Simulation summary

r2SCAN+rVV10 with HSE06 band edges predicts that MgAu(110) [Pm-3m]/Sr<sub>2</sub>Nb<sub>2</sub>O<sub>7</sub>(010) [Cmc2<sub>1</sub>] (remark: this method failed a lab check: a barrier's change between two metals on one substrate) has an E<sub>c</sub> − E<sub>F</sub> at the interface of -0.136 eV and an E<sub>F</sub> − E<sub>v</sub> at the interface of 4.19 eV. r2SCAN+rVV10 with HSE06 band edges predicts that P42/mnm IrO2(100) on Fd-3m MgAl2O4(110) (remark: this method failed a lab check: a barrier's change between two metals on one substrate) has an E<sub>c</sub> − E<sub>F</sub> at the interface of 4.81 eV and an E<sub>F</sub> − E<sub>v</sub> at the interface of 2.46 eV. r2SCAN+rVV10 with HSE06 band edges gives IrGe(011) [Pnma]/YCrO<sub>3</sub>(001) [Pnma] (remark: this method failed a lab check: a barrier's change between two metals on one substrate) an E<sub>c</sub> − E<sub>F</sub> at the interface of 1.97 eV and an E<sub>F</sub> − E<sub>v</sub> at the interface of 2.47 eV. r2SCAN+rVV10 with HSE06 band edges gives Bi(0001) on Sc2Si2O7(110) (thortveitite structure) an E<sub>c</sub> − E<sub>F</sub> at the interface of 2.15 eV. r2SCAN with hybrid band edges gives amorphous HfTiO4 on GaN (remark: a learned potential made the glass; this method failed a lab check: barrier for electrons) a conduction band offset (HfTiO<sub>4</sub> minus GaN) of 1.15 eV. r2SCAN+rVV10 with HSE06 band edges predicts that Co(111) [Fm-3m]/Ge<sub>2</sub>Sb<sub>2</sub>Te<sub>5</sub>(0001) [P-3m1] (remark: this method failed a lab check: a barrier's change between two metals on one substrate) has an E<sub>c</sub> − E<sub>F</sub> at the interface of -0.0704 eV and an E<sub>F</sub> − E<sub>v</sub> at the interface of 0.403 eV. r2SCAN+rVV10 with HSE06 band edges predicts that TiN(100) [Fm-3m]/MgAl<sub>2</sub>C<sub>2</sub>(0001) [P-3m1] (remark: this method failed a lab check: a barrier's change between two metals on one substrate) has an E<sub>c</sub> − E<sub>F</sub> at the interface of 1.52 eV and an E<sub>F</sub> − E<sub>v</sub> at the interface of 1.00 eV. r2SCAN+rVV10 with HSE06 band edges gives Ti<sub>3</sub>B<sub>4</sub>(001) [Immm]/AlP(110) [F-43m] (remark: this method failed a lab check: a barrier's change between two metals on one substrate) an E<sub>c</sub> − E<sub>F</sub> at the interface of 0.737 eV and an E<sub>F</sub> − E<sub>v</sub> at the interface of 1.53 eV. r2SCAN+rVV10 with HSE06 band edges predicts that NbGe<sub>2</sub>(10-11) [P6<sub>2</sub>22]/ZrO<sub>2</sub>(001) [P4<sub>2</sub>/nmc] (remark: this method failed a lab check: a barrier's change between two metals on one substrate) has an E<sub>c</sub> − E<sub>F</sub> at the interface of 1.49 eV and an E<sub>F</sub> − E<sub>v</sub> at the interface of 4.20 eV. r2SCAN+rVV10 with HSE06 band edges predicts that Pt(111) [Fm-3m]/MgIn<sub>2</sub>S<sub>4</sub>(100) [Fd-3m], fit 2 (remark: this method failed a lab check: a barrier's change between two metals on one substrate) has an E<sub>c</sub> − E<sub>F</sub> at the interface of 0.464 eV and an E<sub>F</sub> − E<sub>v</sub> at the interface of 2.26 eV. r2SCAN+rVV10 with HSE06 band edges gives NbN(10-12) [P-6m2]/LaN(100) [Fm-3m] (remark: this method failed a lab check: a barrier's change between two metals on one substrate) an E<sub>c</sub> − E<sub>F</sub> at the interface of -0.593 eV and an E<sub>F</sub> − E<sub>v</sub> at the interface of 1.23 eV. r2SCAN with HSE06 band edges predicts that a film of TaSi<sub>2</sub> on Si(100) has an E<sub>c</sub> − E<sub>F</sub> at the interface of 0.571 eV and an E<sub>F</sub> − E<sub>v</sub> at the interface of 0.548 eV. When TaSi2 on Si is measured, the Schottky barrier for electrons is 0.59 eV (n-type) and the Schottky barrier for holes is 0.715 eV (p-type Si, C-V). r2SCAN+rVV10 with HSE06 band edges predicts that PtGe<sub>2</sub>(101) [Pnnm]/KCl(100) [Fm-3m] (remark: this method failed a lab check: a barrier's change between two metals on one substrate) has an E<sub>c</sub> − E<sub>F</sub> at the interface of 2.48 eV and an E<sub>F</sub> − E<sub>v</sub> at the interface of 4.12 eV. r2SCAN+rVV10 with HSE06 band edges gives Im-3m Ta(111) on Cmm2 V2MoO8(010) (remark: this method failed a lab check: a barrier's change between two metals on one substrate) an E<sub>c</sub> − E<sub>F</sub> at the interface of -0.0981 eV and an E<sub>F</sub> − E<sub>v</sub> at the interface of 2.05 eV. r2SCAN+rVV10 with HSE06 band edges predicts that RuAl(110) [Pm-3m]/AlN(11-20) [P6<sub>3</sub>mc], fit 2 (remark: this method failed a lab check: a barrier's change between two metals on one substrate) has an E<sub>c</sub> − E<sub>F</sub> at the interface of 3.02 eV and an E<sub>F</sub> − E<sub>v</sub> at the interface of 2.62 eV. r2SCAN+rVV10 with HSE06 band edges gives a Cu<sub>3</sub>Au(111) coating on ZnO(10−10) (wurtzite structure) an E<sub>c</sub> − E<sub>F</sub> at the interface of 0.347 eV.